DFT results

LiAlCu6 (P4/mmm, tetragonal) by RPA@r2SCAN => ΔH_mix relative to LiCu3 (Pm-3m) and AlCu3 (Pm-3m) -7.633 meV per atom